First-principles data

Formula, Symmetry, System, Functional, Remark, Result, measured
Ac₄Cd₄AsP₃O₄, I4mm, -, rSCAN, -, calculated band gap 1.60 eV, -
Fe₂Co₄CGe₂, I4/mmm, "(101) surface plane, film thickness 16.5 Å", r2SCAN, doubtful, work function 4.70 eV, -
Sc2S3, P-3m1, -, rev-vdW-DF2, -, calculated smallest direct gap 2.193 eV, Sc2S3 (Fddd): band gap 2.8 eV
Y6RuSb2, P-62m, -, r2SCAN, -, energy of formation -0.79 eV per atom, -
Ba₂AuP, Fm3̄m, "(110) surface plane, film thickness 16.5 Å", HSE06, -, mean distance to the nearest neighbour 3.332 Å; distance between the film's outermost nuclei 14.14 Å; shortest distance between two atoms 3.244 Å, -
ordered Ba₂.₅Ca₀.₅Mg₂, P4/mmm, -, AM05, -, density of states within about 0.2 eV of the Fermi level 0.916 states/eV per atom, -
SrMg₆In₆, C2/m, "V_Mg⁰ center (site 3 of 3), 26 atoms/cell", LDA, -, density of states within about 0.4 eV of the Fermi level 0.436 states/eV per atom, -
MnNiGe, Pnma, "(001) surface plane, film thickness 7.0 Å", HSE06, -, work function 4.41 eV, -
ZrTiZnGa, I-4m2, -, vdW-DF2, -, density of states within about 0.2 eV of the Fermi level 0.830 states/eV per atom; mean Fermi velocity 3.137 10⁵ m/s, -
YSc₃Al₄N₈, Cm, -, r2SCAN+D3(BJ), -, calculated widest gap near the Fermi level 1.320 eV; calculated gap between filled and empty levels 1.320 eV, -
BaCaCdAs2, Cmc21, "(010) surface, 8.8 Å film", HISS, doubtful: it includes the strain energy of another functional's geometry, surface energy 0.69 J/m², -
Fe₃As, P6₃/mmc, "(0001) surface plane, film thickness 8.4 Å", PBEsol, -, density of states within about 0.2 eV of the Fermi level 0.906 states/eV per atom; spin polarisation near the Fermi level -28.98 %; largest spin moment on one atom 2.300 μB, -
IrCu₃, P4/nmm, "(100) surface plane, film thickness 5.4 Å", r2SCAN, -, density of states within about 0.2 eV of the Fermi level 0.744 states/eV per atom, -
SnGe₂Se₂Te, Cmc2₁, "(100) surface plane, film thickness 8.7 Å", HSE06, -, electron affinity 3.72 eV, -
Hf3Zr3In, P63/m, "neutral B interstitial, 28-atom cell, from the pure elements", r2SCAN, -, defect formation energy -1.00 eV, -
ordered Si₀.₂₅Ge₀.₇₅C, Cm, -, GFN1-xTB (tight binding), -, hole mass (harmonic mean over directions) 0.818 m_e, -